DFT results

PbCu16Be7SnSi7Te32 in P-42m, no. 111 / HSEsol / magnetic moment 0.00 Bohr magnetons per atom
ErIr2Al3 in P6/mmm, no. 191 / r2SCAN (remark: 4f moments left out) / magnetic moment 0.00 Bohr magnetons per atom
MgUHf22O24N16 in P1, no. 1 / r2SCANh / magnetic moment 0.00 Bohr magnetons per atom
Na4MgNiTi2O8 in P4/mmm / r2SCAN+U / magnetic moment 0.00 Bohr magnetons per atom
Al7As3S6 in F222, no. 22 / r2SCAN+rVV10 / magnetic moment 0.00 Bohr magnetons per atom
Ca2Bi2O7 in P3121, no. 152 / r2SCAN / magnetic moment 0.00 Bohr magnetons per atom
BaSr2AgCdS3F3 in P-4m2, no. 115 / r2SCAN / magnetic moment 0.00 Bohr magnetons per atom
CaBiN in Pbcm, no. 57 / r2SCAN+rVV10 / magnetic moment 0.00 Bohr magnetons per atom
NdTaO4 in P21/c, no. 14 / HSE06 (remark: 4f moments left out) / magnetic moment 0.00 Bohr magnetons per atom
Ir8Zn4GaSi3 in I4/mmm, no. 139 / r2SCAN / magnetic moment 0.00 Bohr magnetons per atom
Ni4Pd2In2N in P4/mmm, no. 123 / r2SCAN / magnetic moment 0.00 Bohr magnetons per atom
LiIr2O4 in Fd-3m / r2SCAN / magnetic moment 0.14 Bohr magnetons per atom